[B2GP-PLYP-D3(BJ)//ωB97X-D3(BJ)] gas-phase DEA reaction WO(NH₂)₂ + e⁻ → W(NH₂)₂ + O⁻ (remark: not checked against measurements; a ground state's spin is unsure): 0 K thermochemical threshold energy = 6.93 eV
[PBE0-D3(BJ)//ωB97X-D3(BJ)] gas-phase ion-pair formation e⁻ + MoCpCl2 → MoCpCl⁺ + Cl⁻ + e⁻ (remark: not checked against measurements): 0 K thermochemical threshold energy = 6.89 eV